Calculated properties

Task: estimate the PBE0-D3(BJ)/SMD//B3LYP-D4 result for the aqueous cleavage of the Ge-Ge bond of GeF3-GeH3 (a cluster model of germanium) by F⁻ (3 further explicit waters, etchant at 1 mol/L, associative path) (remark: this method missed its lab check; the change with temperature is unreliable; ωB97M-V's barriers for Ge and SiGe are far above those from measured etch rates).
Answer: per-bond log10 TST rate (rate in s⁻¹) for 1 M etchant at T = 80 °C -9.0

Task: estimate the harmonic transition-state theory on RPBE//rev-vdW-DF2 result for the reaction Ir(C2H4)2* → Ir(C2H4)* + C2H4* on Ir(211).
Answer: log10 of the forward rate coefficient in s⁻¹ at 200 °C 11.2, log10 of the forward rate coefficient in s⁻¹ at 300 °C 11.5, log10 of the forward rate coefficient in s⁻¹ at 400 °C 11.7 and base-10 logarithm of the per-site reverse rate constant in s⁻¹ at 300 °C and unit coverages 3.0

Task: estimate the ωB97M-V without VV10//ωB97X-D3(BJ) result for gaseous WO2H(OiPr) (name: hydrido(isopropoxo)dioxotungsten).
Answer: permanent dipole moment 4.73 D

Q: What does scalar-relativistic ωB97M-V give for a neutral Ti atom interacting with a neutral La atom in vacuum (lowest-energy electronic solution found, classical scattering integral over the repulsive part of the pair potential, energy as E$_{CM}$) (remark: not checked against measurements)?
A: The momentum-transfer cross section at 100 eV is 4.50 Å², the momentum-transfer cross section at 300 eV is 2.80 Å², the momentum-transfer cross section at 1000 eV is 1.47 Å² and the momentum-transfer cross section at 3000 eV is 0.764 Å².

Task: estimate the rev-vdW-DF2 on r²SCAN+rVV10 geometries result for single Re atom on freestanding 1H-WS$_2$ monolayer with an S divacancy formed by removing the top and bottom S atoms of one column (remark: not checked against measurements; assumes that the spin changes freely; leaving the opening costs more).
Answer: penetration barrier through the sheet from the landing site 2.65 eV

Q: What does r²SCAN+rVV10 give for the reaction MoO2Cl2 → MoOCl2* + O* at a full inhibitor layer of butanoic acid (bound by nPrCOOH → C4H7O* + O* + ½ H2; 3.9 per nm²) on Mo(110) (clean surface) (in-plane cell area 1.54 nm²) (remark: the inhibitors move aside, over an unknown barrier)?
A: The shorter active Mo-O distance in the transition state is 2.10 Å and the longer of the two reacting Mo-O distances at the TS is 2.53 Å.

Task: estimate the rev-vdW-DF2//r²SCAN+rVV10 result for the reaction Ru(dmpd)2 → C14H21Ru* + H* (by C-H scission; Ru(dmpd)2 = bis(2,4-dimethylpentadienyl)ruthenium) at a full inhibitor layer of butanethiol (bound by BuSH → C4H9S* + ½ H2; 5.7 per nm²), less one molecule per cell, on bare Ru(0001) (1.57 nm² cell) (remark: not checked against measurements; a product has no bond to the surface, and might desorb).
Answer: ΔE$_r$ for forming the adsorbed products from the non-interacting reactants 0.68 eV

Q: What does r²SCAN+rVV10 give for Ce-doped t-Hf$_{0.5}$Zr$_{0.5}$O$_2$ (P42/nmc, 37.5% Ce on cation sites) (0 GPa, Ce$_{12}$Hf$_{10}$Zr$_{10}$O$_{64}$ quasirandom supercell, single configuration) (remark: the tetragonal cell is distorted, and is tetragonal only on average)?
A: The mean Z* of Ce is 5.49 e, the mean Z* of Hf is 5.47 e, the mean Z* of Zr is 5.61 e and the mean Z* of O is -2.76 e.

Q: What does RPBE//rev-vdW-DF2 give for the reaction Ti(CH3CH(CH3)O)(CH3C(CH3)O)* → Ti(CH3CH(CH3)O)* + CH3C(CH3)O* on Si-terminated C54-TiSi2(111) (remark: this method puts whole depositions too far uphill)?
A: The reaction energy with each species adsorbed separately is 0.18 eV.

Q: What does r²SCAN with spin–orbit coupling give for Au$_4$CaCd$_2$ [I4/mmm] (r2SCAN-relaxed structure)?
A: The ballistic conductance per unit area across the (001) plane is 0.406 ×10¹⁵ S/m², the ballistic conductance per unit area across the (100) plane is 0.457 ×10¹⁵ S/m², the ballistic conductance per unit area across the (110) plane is 0.451 ×10¹⁵ S/m², the ballistic conductance per unit area across the (101) plane is 0.426 ×10¹⁵ S/m² and the ballistic conductance per unit area across the (111) plane is 0.436 ×10¹⁵ S/m².

Q: What does DFT-r2SCAN give for an O atom (bonded to 1 In, 1 Ga and 2 Zn at 1.90 to 2.48 Å) in amorphous In-Ga-Zn oxide (In:Ga:Zn = 1:1:2) (defect-free, quenched sample 5) (remark: such values missed their lab check; a learned potential made the glass)?
A: The NQCC C_Q for ¹⁷O is 2.94 MHz and the asymmetry parameter η of the electric field gradient tensor is 0.69.

Q: What does DFT-HSE06 give for Be$_{12}$Nb [I4/mmm] (r2SCAN-relaxed structure)?
A: The average Fermi velocity is 8.21 ×10⁵ m/s.

Task: estimate the LAK on r²SCAN geometries result for an In atom (with a share of the trapped electrons; neighbours O at 2.06, 2.10, 2.20 and 2.35 Å; nearest metal Ga at 2.63 Å; 2.16 Å from the defect) at an O vacancy (charge 0; the missing O was bonded to 1 In and 2 Ga; nearest metals Ga at 1.9 Å, In at 2.2 Å, Ga at 3.0 Å, In at 3.0 Å and Zn at 3.5 Å) in amorphous InGaZnO$_4$ (remark: such values missed their lab check, which had only other elements; a learned potential made the glass; includes a lasting rearrangement of the glass).
Answer: ¹¹⁵In quadrupolar coupling constant C_Q 324 MHz and asymmetry parameter η of the electric field gradient tensor 0.36

Q: What does PBE0-D3(BJ)//ωB97X-D3(BJ) give for the reaction IrCl2(NH2)(g) + e⁻ → IrCl2⁺(g) + NH2(g) + 2e⁻ (remark: not checked against measurements)?
A: The reaction threshold energy from thermochemistry at 0 K is 12.47 eV.

Task: estimate the scalar-relativistic ωB97M-V result for a neutral Ti atom interacting with a neutral Xe atom in vacuum (lowest-lying state found, measured from the free-atom dissociation limit) (remark: not checked against measurements).
Answer: interaction energy at a separation of 0.6 Å 1087.9 eV, interaction energy at a separation of 0.7 Å 646.4 eV, interaction energy at a separation of 0.8 Å 413.2 eV, interaction energy at a separation of 0.9 Å 276.7 eV, interaction energy at a separation of 1 Å 188.2 eV and interaction energy at a separation of 1.1 Å 127.4 eV

Task: estimate the r²SCAN+rVV10//rev-vdW-DF2 result for AlH$_2$Br adsorbed on the Al-terminated Al$_3$Ta(110) surface (remark: the same calculation in rev-vdW-DF2 missed its lab check on binding energies).
Answer: ΔG$_{ads}$ (harmonic approximation, 200 °C, 10 Pa) -1.10 eV, ΔG$_{ads}$ (harmonic approximation, 300 °C, 10 Pa) -0.83 eV and ΔG$_{ads}$ (harmonic approximation, 400 °C, 10 Pa) -0.57 eV